Computed values

| Crystal | Case | Functional | Remark | Result |
|---|---|---|---|---|
| (001)-oriented monoclinic HfO2 on amorphous SiO2 | mean line of the regular Si atoms inside the amorphous SiO2 in a stack | HSE06 ΔSCF | one small model of the interface | core-level Si 2p binding energy (from the valence band maximum of monoclinic HfO2, calibrated to one measured line) 100.25 eV |
| SiO2 on relaxed Si0.5Ge0.5(001) | mean line of the regular Si atoms inside the amorphous SiO2 in a stack | r²SCAN ΔSCF on HSE06 geometries | one small model of the interface; the alloy is an ordered stand-in; includes this model's interface dipole | Si 2p CEBE relative to E_v of Si0.5Ge0.5, calibrated using a single measured line 103.97 eV |
| Mo(110)/amorphous SiO2/Mo(110) with an excess of 1.8 O atoms nm⁻² | Si atom (bonded to 4 O at 1.61 to 1.68 Å; 4.5 Å into the amorphous SiO2 from the electrode's outer plane) in a stack | LAK ΔSCF on r²SCAN geometries | atoms' shifts narrowly missed their lab check; one small model of the interface; the stack has a lower, rebuilt form; the oxide's binding energies are probably too high | Si 2p BE (vs. E_F, calibrated to one measured line) 103.92 eV |
| a-Al2O3 on a-Si3N4 | mean line of the regular Si atoms inside the amorphous Si3N4 in a stack | HSE06 ΔSCF | one small model of the interface | binding energy (BE) of silicon 2p electrons referred to the top of the valence band of amorphous Si3N4, calibrated using one measured line 100.40 eV |